DFT results

## a-Ga2O3, O atom (bonded to 3 Ga; 2.77 Å from the defect) at interstitial H (charge -1; as a hydroxyl; nearest metals Ga at 2.4 Å, Ga at 2.6 Å, Ga at 3.0 Å, Ga at 3.4 Å and Ga at 3.4 Å)
HSE06 on r²SCAN geometries results
remark: such values missed their lab check; a learned potential made the glass; metals trap two of the electrons; includes a lasting rearrangement of the glass
quadrupole coupling C_Q of ¹⁷O: 5.13 MHz

## amorphous multicomponent oxide with In, Ga and Zn cations in a mole ratio of 3:2:1, O atom (bonded to 2 In and 2 Ga; 2.39 Å from the defect) at interstitial H (charge -1; as H on metal; nearest metals In at 1.8 Å, In at 1.9 Å, Zn at 3.0 Å, In at 3.2 Å and Ga at 3.2 Å)
r²SCAN results
remark: such values missed their lab check; a learned potential made the glass; usually not the lowest form at this charge; includes a lasting rearrangement of the glass
quadrupole coupling C_Q of ¹⁷O: -2.51 MHz
field-gradient asymmetry η: 0.88

## amorphous In-Ga-Zn oxide (In:Ga:Zn = 1:2:1), O atom (bonded to 1 In, 2 Ga and 1 Zn; 2.69 Å from the defect) at interstitial H (charge -1; as a hydroxyl; nearest metals Ga at 2.3 Å, Ga at 2.4 Å, In at 2.5 Å, Ga at 2.6 Å and In at 2.9 Å)
LAK on r²SCAN geometries results
remark: such values missed their lab check; a learned potential made the glass; metals trap two of the electrons, and in HSE06 such forms are almost never as stable as charge +1; includes a lasting rearrangement of the glass
quadrupole coupling C_Q of ¹⁷O: 3.05 MHz

## amorphous Ga-Zn oxide (Ga:Zn = 1:5), O atom (bonded to 4 Zn; 2.91 Å from the defect) at an O vacancy (charge 0; the missing O was bonded to 1 Ga and 3 Zn; nearest metals Zn at 1.4 Å, Zn at 1.8 Å, Zn at 1.9 Å, Ga at 3.0 Å and Zn at 3.4 Å)
r²SCAN results
remark: such values missed their lab check; a learned potential made the glass; includes a lasting rearrangement of the glass
quadrupole coupling C_Q of ¹⁷O: 0.73 MHz
field-gradient asymmetry η: 0.56

## amorphous indium gallium oxide with an atomic In:Ga ratio of 1:2, O atom (bonded to 1 In and 2 Ga at 1.84 to 2.09 Å), defect-free, melt-quenched sample 4
LAK on r²SCAN geometries results
remark: such values missed their lab check; a learned potential made the glass
quadrupole coupling C_Q of ¹⁷O: 4.43 MHz

## amorphous indium gallium oxide with an atomic In:Ga ratio of 2:1, O atom (bonded to 2 In and 1 Ga at 1.85 to 2.14 Å), defect-free, melt-quenched sample 5
r²SCAN with semicore states results
remark: such values missed their lab check; a learned potential made the glass
quadrupole coupling C_Q of ¹⁷O: 5.45 MHz

## amorphous indium zinc oxide with an atomic In:Zn ratio of 5:1, O atom (bonded to 3 In; 1.62 Å from the defect) at interstitial H (charge -1; as a hydroxyl; nearest metals Zn at 2.5 Å, In at 2.7 Å, In at 2.9 Å, In at 2.9 Å and In at 3.1 Å)
HSE06 on r²SCAN geometries results
remark: such values missed their lab check; a learned potential made the glass; it may ionize in a larger cell; metals trap two of the electrons, and in HSE06 such forms are almost never as stable as charge +1; includes a lasting rearrangement of the glass
quadrupole coupling C_Q of ¹⁷O: 2.40 MHz

## amorphous indium gallium oxide with an atomic In:Ga ratio of 1:5, O atom (bonded to 1 In and 3 Ga; 2.85 Å from the defect) at interstitial H (charge -1; as H on metal; nearest metals Ga at 1.7 Å, In at 1.8 Å, Ga at 2.3 Å, In at 2.8 Å and Ga at 3.6 Å)
r²SCAN results
remark: such values missed their lab check; a learned potential made the glass; usually not the lowest form at this charge; the sign means little, as η is near 1
quadrupole coupling C_Q of ¹⁷O: -3.57 MHz
field-gradient asymmetry η: 0.98

## amorphous gallium zinc oxide with an atomic Ga:Zn ratio of 5:1, O atom (bonded to 3 Ga at 1.84 to 1.97 Å), defect-free, melt-quenched sample 3
LAK on r²SCAN geometries results
remark: such values missed their lab check; a learned potential made the glass
quadrupole coupling C_Q of ¹⁷O: 5.32 MHz

## amorphous indium zinc oxide with an atomic In:Zn ratio of 1:5, O atom (bonded to 4 Zn; 2.88 Å from the defect) at an O vacancy with one H 2.3 Å away (charge -1; as H on metal; the missing O was bonded to 1 In and 4 Zn; the metals nearest to the vacant site are Zn at 1.5 Å, Zn at 1.7 Å, Zn at 2.0 Å, Zn at 2.4 Å and In at 2.4 Å)
r²SCAN results
remark: such values missed their lab check; a learned potential made the glass; it may ionize in a larger cell; metals trap two of the electrons, and in HSE06 such forms are almost never as stable as charge +1
quadrupole coupling C_Q of ¹⁷O: 2.36 MHz
field-gradient asymmetry η: 0.53

## amorphous multicomponent oxide with In, Ga and Zn cations in a mole ratio of 5:1:6, O atom (bonded to 1 In, 1 Ga and 2 Zn; to 1 In and 3 Zn without the defect; 2.80 Å from the defect) at interstitial H (charge -1; as a hydroxyl; nearest metals Zn at 2.4 Å, Zn at 2.4 Å, Zn at 2.4 Å, Ga at 2.6 Å and In at 2.7 Å)
r²SCAN results
remark: such values missed their lab check; a learned potential made the glass; it may ionize in a larger cell; metals trap two of the electrons, and in HSE06 such forms are almost never as stable as charge +1; includes a lasting rearrangement of the glass
quadrupole coupling C_Q of ¹⁷O: 2.52 MHz
field-gradient asymmetry η: 0.29

## amorphous multicomponent oxide with In, Ga and Zn cations in a mole ratio of 2:3:1, O atom (bonded to 1 In and 2 Ga; to 2 In and 1 Ga without the defect; 1.83 Å from the defect) at interstitial H (charge -1; as a hydroxyl; nearest metals Ga at 2.4 Å, Zn at 2.6 Å, In at 2.8 Å, Ga at 3.0 Å and Ga at 3.1 Å)
HSE06 on r²SCAN geometries results
remark: such values missed their lab check; a learned potential made the glass; metals trap two of the electrons, and in HSE06 such forms are almost never as stable as charge +1; includes a lasting rearrangement of the glass
quadrupole coupling C_Q of ¹⁷O: 3.32 MHz

## amorphous multicomponent oxide with In, Ga and Zn cations in a mole ratio of 1:3:6, O atom (bonded to 1 Ga and 2 Zn; to 1 Ga and 3 Zn without the defect; 2.89 Å from the defect) at an O vacancy holding one H (charge -1; as H on metal; the missing O was bonded to 1 Ga and 3 Zn; nearest metals Zn at 1.9 Å, Zn at 2.0 Å, Ga at 2.1 Å, Zn at 2.7 Å and Ga at 2.8 Å)
LAK on r²SCAN geometries results
remark: such values missed their lab check; a learned potential made the glass; metals trap two of the electrons, and in HSE06 such forms are almost never as stable as charge +1
quadrupole coupling C_Q of ¹⁷O: 3.77 MHz

## amorphous multicomponent oxide with In, Ga and Zn cations in a mole ratio of 1:1:2, O atom (bonded to 1 In and 2 Ga; to 1 In, 1 Ga and 1 Zn without the defect; 3.06 Å from the defect) at interstitial H (charge -1; as a hydroxyl; nearest metals Zn at 2.4 Å, Zn at 2.4 Å, Zn at 2.5 Å, Zn at 2.8 Å and In at 2.9 Å)
LAK on r²SCAN geometries results
remark: such values missed their lab check; a learned potential made the glass; it may ionize in a larger cell; metals trap two of the electrons, and in HSE06 such forms are almost never as stable as charge +1; includes a lasting rearrangement of the glass
quadrupole coupling C_Q of ¹⁷O: 4.44 MHz

## amorphous multicomponent oxide with In, Ga and Zn cations in a mole ratio of 1:4:1, O atom (bonded to 1 In, 2 Ga and 1 Zn; 3.78 Å from the defect) at interstitial H (charge +1; as a hydroxyl; nearest metals Ga at 2.3 Å, Ga at 2.4 Å, Zn at 2.5 Å, Zn at 2.6 Å and Ga at 3.1 Å)
HSE06 on r²SCAN geometries results
remark: such values missed their lab check; a learned potential made the glass
quadrupole coupling C_Q of ¹⁷O: -4.59 MHz

## amorphous indium zinc oxide with an atomic In:Zn ratio of 2:1, O atom (neighbours In at 2.11 Å (which has 4 O), In at 2.18 Å (6 O), In at 2.19 Å (5 O), In at 2.23 Å (5 O); 2.67 Å from the defect) at an O vacancy holding one H (charge -1; as H on metal; the missing O was bonded to 3 In; nearest metals In at 1.7 Å, In at 1.9 Å, In at 2.2 Å, In at 3.3 Å and In at 3.7 Å)
r²SCAN results
remark: such values missed their lab check; a learned potential made the glass; it may ionize in a larger cell; metals trap two of the electrons, and in HSE06 such forms are almost never as stable as charge +1
quadrupole coupling C_Q of ¹⁷O: 1.92 MHz
field-gradient asymmetry η: 0.45

## amorphous indium zinc oxide with an atomic In:Zn ratio of 1:2, O atom (bonded to 4 Zn; 2.63 Å from the defect) at interstitial H (charge -1; as a hydroxyl; nearest metals Zn at 2.2 Å, In at 2.5 Å, Zn at 2.5 Å, Zn at 2.6 Å and Zn at 2.7 Å)
LAK on r²SCAN geometries results
remark: such values missed their lab check; a learned potential made the glass; it may ionize in a larger cell; metals trap two of the electrons, and in HSE06 such forms are almost never as stable as charge +1; includes a lasting rearrangement of the glass
quadrupole coupling C_Q of ¹⁷O: -2.89 MHz

## amorphous multicomponent oxide with In, Ga and Zn cations in a mole ratio of 3:1:2, O atom (bonded to 1 In and 2 Ga; to 2 In and 2 Ga without the defect; 3.16 Å from the defect) at an O vacancy with one H 2.3 Å away (charge -1; as H on metal; the missing O was bonded to 3 In and 1 Ga; the metals nearest to the vacant site are Ga at 1.8 Å, In at 2.1 Å, In at 2.3 Å, In at 2.7 Å and Zn at 3.0 Å)
r²SCAN results
remark: such values missed their lab check; a learned potential made the glass; the structure isn't a minimum in HSE06; it may ionize in a larger cell; metals trap two of the electrons, and in HSE06 such forms are almost never as stable as charge +1
quadrupole coupling C_Q of ¹⁷O: 3.69 MHz
field-gradient asymmetry η: 0.44

## amorphous indium zinc oxide with an atomic In:Zn ratio of 1:1, O atom (bonded to 1 In and 3 Zn at 1.99 to 2.18 Å), defect-free, melt-quenched sample 6
r²SCAN with semicore states results
remark: such values missed their lab check; a learned potential made the glass
quadrupole coupling C_Q of ¹⁷O: 3.33 MHz

## a-In2O3, O atom (bonded to 4 In at 2.07 to 2.30 Å) (the higher in coupling of 2 such), defect-free, melt-quenched sample 5
r²SCAN with semicore states results
remark: such values missed their lab check; a learned potential made the glass
quadrupole coupling C_Q of ¹⁷O: 2.50 MHz

## amorphous multicomponent oxide with In, Ga and Zn cations in a mole ratio of 4:2:3, O atom (bonded to 1 In, 1 Ga and 2 Zn; 3.04 Å from the defect) at an O vacancy with one H 2.8 Å away (charge -1; as H on metal; the missing O was bonded to 3 In; the metals nearest to the vacant site are In at 1.9 Å, In at 2.0 Å, In at 2.5 Å, In at 3.1 Å and In at 3.2 Å)
LAK on r²SCAN geometries results
remark: such values missed their lab check; a learned potential made the glass; metals trap two of the electrons, and in HSE06 such forms are almost never as stable as charge +1
quadrupole coupling C_Q of ¹⁷O: -2.61 MHz

## amorphous indium zinc oxide with an atomic In:Zn ratio of 1:3, O atom (bonded to 1 In and 3 Zn; 3.00 Å from the defect) at an O vacancy holding one H (charge -1; as H on metal; the missing O was bonded to 1 In and 3 Zn; nearest metals In at 1.5 Å, Zn at 1.8 Å, Zn at 1.9 Å, Zn at 2.2 Å and In at 3.3 Å)
r²SCAN results
remark: such values missed their lab check; a learned potential made the glass; it may ionize in a larger cell; metals trap two of the electrons, and in HSE06 such forms are almost never as stable as charge +1
quadrupole coupling C_Q of ¹⁷O: -2.64 MHz
field-gradient asymmetry η: 0.47

## amorphous Ga-Zn oxide (Ga:Zn = 2:1), O atom (neighbours Ga at 1.87 Å (which has 4 O), Ga at 1.94 Å (4 O), Zn at 2.06 Å (3 O), Zn at 2.07 Å (5 O); 3.0 Å from the defect) at an O vacancy (charge 0; the missing O was bonded to 2 Ga and 1 Zn; nearest metals Zn at 1.3 Å, Ga at 1.6 Å, Ga at 2.8 Å, Ga at 3.2 Å and Ga at 3.5 Å)
LAK on r²SCAN geometries results
remark: such values missed their lab check; a learned potential made the glass; includes a lasting rearrangement of the glass
quadrupole coupling C_Q of ¹⁷O: -2.79 MHz
field-gradient asymmetry η: 0.38

## amorphous multicomponent oxide with In, Ga and Zn cations in a mole ratio of 3:1:1, O atom (bonded to 2 In and 1 Ga; 2.91 Å from the defect) at interstitial H (charge +1; as a hydroxyl; nearest metals Zn at 2.2 Å, In at 2.4 Å, In at 2.6 Å, Ga at 2.6 Å and In at 2.9 Å)
r²SCAN results
remark: such values missed their lab check; a learned potential made the glass
quadrupole coupling C_Q of ¹⁷O: 3.84 MHz
field-gradient asymmetry η: 0.22